Simulation summary

[DFT (LDA)] Ni6Zn2C (Fm-3m): E_f = -0.24 eV atom⁻¹
[DFT-PBEsol] TiV₃C₂P₂ (P3m1, No. 156): lowest optical-branch frequency at the BZ center (negative for an imaginary mode) = 169.6 cm⁻¹, 300 K lattice-scattering resistivity in the basal plane = 24.88 uOhm cm, c-axis electron-phonon resistivity at 300 K = 20.42 uOhm cm, λ_e-ph = 0.276, mean free path l_e of conduction electrons at 300 K = 7.918 nm